HSE03 run on Pd6NiBi (P4/mmm) (remark: doubtful: the run may have ended in a false, metastable or unconverged electronic or spin state) finished: net moment = 0.28 μB per atom
SevenNet-0 (machine-learned potential) run on Au1 Ni1 Si2 Zr1 (No. 119) finished: lowest optical phonon at the zone centre (negative if imaginary) = 74.48 cm⁻¹
r²SCAN-L run on Co1 Mn1 Se2 (No. 115) (remark: doubtful) finished: theoretical band gap = 0.00 eV
PET-OMat-S (machine-learned potential) run on Mo3 N6 Ti1 V2 (No. 156) finished: shear modulus (Hill average) = 209.4 GPa, Young's modulus (Hill average) = 515.7 GPa, elastic constant C11 = 520.2 GPa, elastic constant C12 = 161.4 GPa, elastic constant C13 = 211.8 GPa, elastic constant C33 = 712.5 GPa
TM run on HfTiSnS6 (R-3), R-3 order with 100% unlike pairs finished: mean electron mass = 0.82 electron masses
MACE-MPA-0 (machine-learned potential) run on Fe4 Ni1 Pd4 (No. 139) finished: energy of formation = -0.03 eV per atom
WC run on Cd5 Hg3 S7 Se1 (No. 156) (remark: doubtful: it includes the strain energy of another functional's geometry) finished: energy of formation = -0.46 eV per atom
GGA-PBEsol run on Zn2EuSb2 (P-3m1) finished: density of states within about 0.2 eV of the Fermi level = 0.898 states/eV per atom, spin polarisation near the Fermi level = 90.79 %, largest spin moment on one atom = 6.581 μB
MGGAC run on Sc3Al2N5 (I-4m2), on the lattice of Sc3Ga2N5 finished: hole mass (harmonic mean over directions) = 1.996 m_e
GGA-PBEsol run on Ag1 Hf2 (No. 65) finished: elastic Debye temperature = 200.4 K
r²SCAN run on Hg2 Mg1 Mn2 Te5 (No. 8), FM state finished: net moment = 1.00 μB per atom
HLE17 run on Bi1 F6 Tl1 (No. 225) finished: hole mass (harmonic mean over directions) = 0.921 m_e